{"compound": "hydroxylated monoclinic ZrO2(-111), with 4.5 bridging OH per nm²", "system": "C atom (bonded to 2 H, N and C; one of 4 alike) of intact adsorbed Zr(NEtMe)4, coverage 0.75 per nm²", "method": "r²SCAN+rVV10", "remark": "a bond of the surface opens", "smallest bond length d(C–H) [Å]": 1.09, "C-H bond length (max) [Å]": 1.11, "bond distance R(C–N) [Å]": 1.47, "length of the C–C bond [Å]": 1.52, "height relative to the topmost heavy atom of the surface before adsorption [Å]": 1.6}
{"compound": "adsorbate-free Cu(110)", "system": "C atom (in C2H6Al; bonded to 3 H and Al) of the adsorbed product of the step AlMe3 → AlMe2* + Me*, coverage = 0.93/nm2", "method": "r²SCAN+rVV10", "remark": "the product may have lower forms", "smallest bond length d(C–H) [Å]": 1.09, "C-H bond length (max) [Å]": 1.10, "bond distance R(C–Al) [Å]": 1.98, "height relative to the topmost heavy atom of the surface before adsorption [Å]": 2.7}
{"compound": "β-Si3N4(0001) (6.0 NH2/nm², 6.0 NH/nm²)", "system": "C atom (in a molecule with no bond to the surface; bonded to 2 H, N and C; one of 8 alike) of intact adsorbed Hf(NEt2)4, coverage = 0.67/nm2", "method": "r²SCAN+rVV10", "smallest bond length d(C–H) [Å]": 1.09, "C-H bond length (max) [Å]": 1.10, "bond distance R(C–N) [Å]": 1.46, "length of the C–C bond [Å]": 1.53, "height relative to the topmost heavy atom of the surface before adsorption [Å]": 2.6}
{"compound": "adsorbate-free Ru(0001)", "system": "C atom (bonded to 3 H and N) of intact adsorbed HNEtMe, coverage = 0.99/nm2", "method": "r²SCAN+rVV10", "smallest bond length d(C–H) [Å]": 1.09, "C-H bond length (max) [Å]": 1.10, "bond distance R(C–N) [Å]": 1.47, "height relative to the topmost heavy atom of the surface before adsorption [Å]": 3.0}
{"compound": "adsorbate-free Mo(110)", "system": "C atom (bonded to 3 H and C, and to Mo of the surface) of intact adsorbed Ta(NtBu)(NEt2)3, coverage = 0.65/nm2", "method": "r²SCAN+rVV10", "smallest bond length d(C–H) [Å]": 1.09, "C-H bond length (max) [Å]": 1.13, "length of the C–C bond [Å]": 1.51, "length of the C-Mo bond to the substrate [Å]": 2.58, "height relative to the topmost heavy atom of the surface before adsorption [Å]": 2.6}
{"compound": "hydroxylated (111) surface of MgO with a bridging OH coverage of 13.1 nm⁻²", "system": "C atom (bonded to 3 H and N; C-N 1.44 Å; one of 2 alike) of intact adsorbed Hf(NMe2)4, coverage = 1.09/nm2", "method": "r²SCAN+rVV10", "smallest bond length d(C–H) [Å]": 1.09, "C-H bond length (max) [Å]": 1.10, "height relative to the topmost heavy atom of the surface before adsorption [Å]": 5.8}
{"compound": "bare wurtzite ZnO(10-10)", "system": "C atom (in CH3O; bonded to 3 H and O) of the adsorbed product of the step MeOH → OMe* + H* (MeOH dissociates at a bond to H), coverage 0.75 per nm²", "method": "r²SCAN+rVV10", "remark": "the product may have lower forms", "smallest bond length d(C–H) [Å]": 1.09, "C-H bond length (max) [Å]": 1.10, "bond distance R(C–O) [Å]": 1.42, "height relative to the topmost heavy atom of the surface before adsorption [Å]": 2.5}
{"compound": "W(110), with half a layer of O in threefold hollows (2×1)", "system": "C atom (in C2H5; bonded to 2 H and C, and to 2 W of the surface) of the adsorbed product of the step ZnEt2 → ZnEt* + Et*, coverage 0.88 per nm²", "method": "r²SCAN+rVV10", "remark": "the product may have lower forms", "smallest bond length d(C–H) [Å]": 1.10, "C-H bond length (max) [Å]": 1.11, "length of the C–C bond [Å]": 1.54, "shortest C(adsorbate)–W(surface) bond length [Å]": 2.26, "d_max(C–W) to the surface [Å]": 2.51, "height relative to the topmost heavy atom of the surface before adsorption [Å]": 0.9}
{"compound": "bare (0001) surface of α-Al2O3", "system": "C atom (bonded to 2 H, N and C) of intact adsorbed HNEtMe, coverage = 0.73/nm2", "method": "r²SCAN+rVV10", "smallest bond length d(C–H) [Å]": 1.09, "C-H bond length (max) [Å]": 1.10, "bond distance R(C–N) [Å]": 1.49, "length of the C–C bond [Å]": 1.51, "height relative to the topmost heavy atom of the surface before adsorption [Å]": 2.9}
{"compound": "bare Pt(111)", "system": "C atom (in C2H6N; bonded to 3 H and N; one of 2 alike) of the adsorbed product of the step Hf(NMe2)4 → Hf(NMe2)3* + NMe2*, coverage 0.94 per nm²", "method": "r²SCAN+rVV10", "remark": "the program warned about the relaxation's electronic state; the product may have lower forms", "smallest bond length d(C–H) [Å]": 1.09, "C-H bond length (max) [Å]": 1.10, "bond distance R(C–N) [Å]": 1.47, "height relative to the topmost heavy atom of the surface before adsorption [Å]": 2.7}